Compound; Space group; Theory; Result
Cs2RbMnO4; P21/m, no. 11; r2SCAN+U; volume per atom 22.4 Å³ per atom
LiZnAl4As5; I-4, no. 82; r²SCAN; total magnetic moment per atom 0.00 μB/atom
Mn3Cr2S6; C2/m, no. 12; r2SCAN+rVV10; total magnetic moment per atom 0.00 μB/atom
Tl2MgCdF6; P4/mmm, no. 123; HSE06; total magnetic moment per atom 0.00 μB/atom